Computed values

Si2H6 adsorbed on bare Al(111), coverage 0.91 per nm², intact by r²SCAN+rVV10 → shortest nonbonded H···Al distance between adsorbate H and surface Al 2.87 Å, largest change in silicon-silicon bond length on adsorption 0.008 Å, maximum change in Si–H bond length upon adsorption 0.004 Å